DFT results

Compound, Space group, Method, Average distance from the Zn site to its 4 nearest neighbors [Å]
Zn2As2O7, C2/m, DFT-PBEsol, 2.058
ZnCdCu4Si2Se8, Pm, DFT-PBEsol, 2.480
AuZn2SbO4, P2/m, DFT-PBEsol, 2.070
Zn4SSe3, Pm, DFT-PBEsol, 2.413
Zn3GeO4, Cm, r2SCAN+rVV10, 2.034